HfSi2 (Cmcm), free-standing 0.92 nm diameter [100] nanowire, 15 atoms per repeat, as Hf5Si10
functional: PBEsol on rescaled r2SCAN geometries
remark: partly reconstructed from the ideal cut; its moments gain little, and may vanish with more k-points
electronic density of states at the Fermi energy, N(E_F): 0.550 states/(eV atom)

cobalt silicide (CoSi2) (Fm-3m), random substitution of cobalt by platinum, Co-site fraction 9%, overall site fraction 2.9/100
functional: r2SCAN on PBEsol geometries
electronic density of states at the Fermi energy, N(E_F): 0.28 states/(eV atom)

Ru (P63/mmc), randomly placed Mg atoms on Ru sites, 6.2 per 100 lattice sites
functional: LDA on PBEsol geometries
electronic density of states at the Fermi energy, N(E_F): 0.83 states/(eV atom)

rhodium silicide (RhSi) (Pnma), freestanding [100]-oriented nanowire, 0.61 nm in diameter,, 12 atoms per unit cell, composition Rh6Si6
functional: PBEsol on rescaled r2SCAN geometries
remark: functionals differ widely on its moments
electronic density of states at the Fermi energy, N(E_F): 0.899 states/(eV atom)

NiSi (Pnma), randomly placed V atoms on Ni sites, 3.1 per 100 lattice sites, or 6% of the Ni sites, begun with parallel moments
functional: LDA on PBEsol geometries
electronic density of states at the Fermi energy, N(E_F): 0.34 states/(eV atom)

titanium silicide (TiSi2) (Fddd), random substitution of titanium by platinum, Ti-site fraction 36%, overall site fraction 11.9/100
functional: r2SCAN on PBEsol geometries
remark: many defects may have changed form on relaxing; a cell changed shape, which a film might not allow
electronic density of states at the Fermi energy, N(E_F): 0.31 states/(eV atom)

structurally amorphous Cu2Al3, melt-quench model
functional: r2SCAN on PBEsol geometries
remark: a learned potential made the glass
Fermi-level density of states: 0.29 states/(eV atom)
ΔE vs. the P-3m1 crystal: 0.111 eV per atom

TaAs (I41md), free-standing 1.17 nm thick (001) film, 8 atomic layers, unlike faces with the top one Ta-terminated, with 8.4 F atoms/nm² adsorbed in an ordered layer on the top face
functional: PBEsol on rescaled r2SCAN geometries
density of states at the Fermi energy per conductor atom: 0.434 states/(eV atom)